DFT results

1. ZnNi9O10 in P-1: Boltzmann equation in r2SCAN+U (remark: without scattering by spins) ratio of maximum to minimum directional lattice thermal conductivity at 300 K from the Boltzmann transport equation with r2SCAN+U 1.13, κ_lat along the lowest-conductivity axis (T = 300 K, BTE, r²SCAN+U) 19.70 W/mK, r2SCAN+U direction-averaged lattice thermal conductivity κL at 300 K 21.05 W/mK
2. CrUO4 in Pbcn: Boltzmann equation in r2SCAN+U (remark: without scattering by spins) ratio of maximum to minimum directional lattice thermal conductivity at 300 K from the Boltzmann transport equation with r2SCAN+U 1.80, κ_lat along the lowest-conductivity axis (T = 300 K, BTE, r²SCAN+U) 7.32 W/mK, r2SCAN+U direction-averaged lattice thermal conductivity κL at 300 K 10.78 W/mK
3. GdCuW2O8 in P-1: Boltzmann equation in r2SCAN+U (remark: without scattering by spins) ratio of maximum to minimum directional lattice thermal conductivity at 300 K from the Boltzmann transport equation with r2SCAN+U 1.23, κ_lat along the lowest-conductivity axis (T = 300 K, BTE, r²SCAN+U) 1.04 W/mK, r2SCAN+U direction-averaged lattice thermal conductivity κL at 300 K 1.15 W/mK
4. CaMg14FeO16 in Pmmm: Boltzmann equation in r2SCAN+U (remark: without scattering by spins) ratio of maximum to minimum directional lattice thermal conductivity at 300 K from the Boltzmann transport equation with r2SCAN+U 1.08, κ_lat along the lowest-conductivity axis (T = 300 K, BTE, r²SCAN+U) 20.20 W/mK, r2SCAN+U direction-averaged lattice thermal conductivity κL at 300 K 21.16 W/mK